When a TaSi₂/CdS(0001) Schottky contact is calculated with r2SCAN with HSE06 band edges (remark: this method failed a lab check: a barrier's change between two contacts on one III–V crystal; this method failed a lab check: a barrier's change between two nitrides or other such compounds on Si or Ge), the electron barrier is 0.0310 eV and the hole barrier is 2.13 eV.
When P4/mbm YB4(100) on Pbam Pb3O4(110) is calculated with r2SCAN+rVV10 with HSE06 band edges (remark: this method failed a lab check: a barrier's change between two metals on one substrate), the electron barrier is -0.00840 eV and the hole barrier is 1.75 eV.
We ran r2SCAN+rVV10 with HSE06 band edges on Fm-3m Pd(110) on F-43m BAs(110) (remark: this method failed a lab check: a barrier's change between two metals on one substrate) and found that its electron barrier is 1.45 eV and its hole barrier is 0.306 eV.
When a Pt/AlAs(001) Schottky contact is calculated with r2SCAN with HSE06 band edges (remark: this method failed a lab check: a barrier's change between two contacts on one III–V crystal; this method failed a lab check: a barrier's change between two nitrides or other such compounds on Si or Ge), the electron barrier is 1.04 eV and the hole barrier is 0.954 eV. In the lab, Pt on AlAs shows a Schottky barrier for electrons of 1 eV (300 K, vacuum cleaved, photoresponse).
When hexagonal YCuO₂(11-22) covered by cubic TiN(100) is calculated with r2SCAN+rVV10 with HSE06 band edges (remark: this method failed a lab check: a barrier's change between two metals on one substrate), the electron barrier is 1.14 eV and the hole barrier is 2.79 eV.
When cubic RbCaF₃(100) covered by cubic LaMg(100) is calculated with r2SCAN+rVV10 with HSE06 band edges (remark: this method failed a lab check: a barrier's change between two metals on one substrate), the electron barrier is 0.654 eV and the hole barrier is 8.06 eV.
We ran r2SCAN+rVV10 with HSE06 band edges on a Sn(100) contact to TiS₃ monolayer (remark: this method failed a lab check: a barrier's change between two contacts, against spectra) and found that its electron barrier is 0.232 eV and its hole barrier is 0.883 eV.
When a MoSi₂/Ga₂AsSb(001) Schottky contact is calculated with r2SCAN with HSE06 band edges (remark: this method failed a lab check: a barrier's change between two contacts on one III–V crystal; this method failed a lab check: a barrier's change between two nitrides or other such compounds on Si or Ge), the electron barrier is 0.217 eV and the hole barrier is 0.194 eV.